## pristine W(110), reaction Hf(NMe2)4 → C8H23HfN4* + H* (by C-H scission; Hf(NMe2)4 = tetrakis(dimethylamido)hafnium) at a full inhibitor layer of pyridine (bound by pyridine → C5H4N* + ½ H2; 4.7 per nm²), less one molecule per cell,, at a gas pressure of 10 Pa, in a 1.48 nm² simulation cell
transition-state theory on r²SCAN+rVV10 results
remark: not checked against measurements; the inhibitors move aside, over an unknown barrier; with estimated vibrations
Arrhenius activation energy of the reaction from the adsorbed state (250 °C): 1.11 eV
log10 of the prefactor of the reaction from the adsorbed state in s⁻¹ (250 °C): 8.5
log10 of the rate constant of the reaction from the adsorbed state in s⁻¹ (250 °C): -2.1
log10 of the reverse rate constant in s⁻¹ (250 °C): 9.9
log10 of the reaction probability per collision (250 °C): -11.2